First-principles data

[LAK on r2SCAN geometries] amorphous-phase InGaZnO4, O atom (bonded to 1 In and 2 Ga; to 1 In and 3 Ga without the defect; 2.52 Å from the defect) at an O vacancy (charge +2; the missing O was bonded to 2 In and 1 Ga; nearest metals Ga at 2.4 Å, In at 2.5 Å, In at 2.5 Å, Ga at 3.0 Å and Zn at 3.1 Å) (remark: such values missed their lab check; a learned potential made the glass): C_Q(¹⁷O) = 3.63 MHz